DFT results

Calculations on the point defect O(F) in CuRhF6 (P-31c) (8.33% O doping) with SCAN0 (remark: doubtful: the cells may differ in a second way, such as a distortion that only some of them made, so their differences needn't come from the stated change) yield a calculated largest gap near EF of 2.965 eV and a calculated energy gap between occupied and unoccupied states of 2.965 eV. Calculations on the point defect As(Se) in a sheet of BeSe (3.12% As doping) with r2SCAN yield a calculated largest gap near EF of 3.278 eV and a calculated energy gap between occupied and unoccupied states of 0.000 eV.